Computed values

At the rev-vdW-DF2 level, the band of the bend of OH bonded to Si (the lower in wavenumber of 2 such; one mode per cell) at the reacting site after the step O-HfCl3* + NH3 → O-HfCl2(NH2)* + HCl (earlier: HfCl4 binds at O-H and loses Cl as HCl) on OH-terminated α-cristobalite SiO<sub>2</sub>(101) with 4.9 single Si-OH groups per nm² (1.6 nm² cell) (remark: not checked against measurements; the product may have lower forms) shows an out-of-plane IR intensity per cell of 97 km/mol.